Computed values

Task: estimate the PBE0-D3(BJ) on r2SCAN+rVV10 geometries result for the reaction Zn-O + H2 → Zn-H + H-O of one molecule with one Zn-O bond in Zn2SiO4 (amorphous) (for one 3.4 Å bond chosen for a low-energy transition state, attacked Zn bonded to 3 O, leaving O bonded to 1 Si and 1 Zn at 107° and 120° to that bond) (remark: a learned potential made the glass).
Answer: calculated supercell bandgap at the Γ point prior to insertion of the molecule 4.72 eV and calculated E_g(Γ) of the cell in the reactant complex 4.82 eV

Task: estimate the ωB97M-V//ωB97X-D3(BJ) result for the dissociation of gaseous Fe(CO)(NO)2⁻ into Fe(NO)2⁻ and CO (remark: not checked against measurements; spin-contaminated).
Answer: 0 K dissociation energy 0.54 eV

Task: estimate the transition-state theory on RPBE with r2SCAN+rVV10's prefactor result for Cl/W(100) (single adatom) (remark: the same calculation in r2SCAN+rVV10 missed its lab check on barriers; the search for paths was incomplete).
Answer: Γ_hop per path in the second easiest direction at 25 °C 2.3e+08 s⁻¹, Γ_hop per path in the second easiest direction at 100 °C 1.8e+09 s⁻¹, Γ_hop per path in the second easiest direction at 250 °C 1.9e+10 s⁻¹ and Γ_hop per path in the second easiest direction at 400 °C 7.2e+10 s⁻¹

Q: What does HSE06 on r2SCAN geometries give for an O atom (bonded to 3 Ga; 3.12 Å from the defect) at an O vacancy (charge +2; the missing O was bonded to 2 Ga and 2 Zn; nearest metals Ga at 1.7 Å, Zn at 2.1 Å, Ga at 2.5 Å, Zn at 2.7 Å and Ga at 3.1 Å) in amorphous InGaZnO4 with a low mass density of 4.75 g cm⁻³ (remark: such values missed their lab check; a learned potential made the glass; includes a lasting rearrangement of the glass)?
A: The oxygen-17 quadrupolar coupling C_Q is 4.72 MHz.

Q: What does harmonic transition-state theory on rev-vdW-DF2 give for the reaction PtO(MeCp)* → Pt(MeCp)* + O* on Pt(111) (remark: this method missed its lab check on barriers; an adsorbate's ring lies on the surface, and has nearly left its metal)?
A: The log₁₀ of the forward rate constant k_f (s⁻¹) at 200 °C is 10.7, the log₁₀ of the forward rate constant k_f (s⁻¹) at 300 °C is 11.2 and the log₁₀ of the forward rate constant k_f (s⁻¹) at 400 °C is 11.6.

Task: estimate the GGA-PBEsol result for the Pt interstitial in AlN (electrically neutral).
Answer: distance between Pt and its 2nd closest neighboring Al atom 2.31 Å and Pt–Al stretching force constant for the 2nd nearest Al atom 11.1 eV/Å²

Task: estimate the HSE06 on r2SCAN geometries result for a Ga atom (neighbours O at 1.83, 1.85 and 1.93 Å; nearest metal Zn at 2.96 Å; 1.9 Å from the defect) with the most spin in its sphere at an O vacancy holding one H (charge 0; as H on metal; the missing O was bonded to 2 Ga and 1 Zn; nearest metals Ga at 1.7 Å, Ga at 1.9 Å, Zn at 2.0 Å, Zn at 3.1 Å and Ga at 3.3 Å) in amorphous Ga-Zn-O with Ga:Zn = 2:1 (remark: not checked against measurements; a learned potential made the glass; it may ionize in a larger cell; this method's Ga and In couplings were 30 to 70% too small in two measured radicals; the isotropic part lacks core polarization; this form is never the stable one in HSE06).
Answer: isotropic hyperfine parameter for ⁶⁹Ga 3020 MHz, smallest-magnitude principal value of the ⁶⁹Ga hyperfine tensor 2937 MHz, principal value of A(⁶⁹Ga) with the second-largest magnitude 2940 MHz and principal ⁶⁹Ga hyperfine coupling constant of largest magnitude 3182 MHz

Task: estimate the r2SCAN+rVV10//rev-vdW-DF2 result for Rh(CH2CHCH2)(CO)2/RhSi(011) (MnP-type, b < a < c setting, Si-terminated) with 12.6 H/nm² preadsorbed (1.58 nm² surface supercell) (remark: the same calculation in rev-vdW-DF2 missed its lab check on clean surfaces; the layer rearranges into a higher form than its reference, and a lower one may exist).
Answer: E_ad (negative = bound) -1.84 eV and adsorption energy difference from the bare surface (positive if weaker) 1.32 eV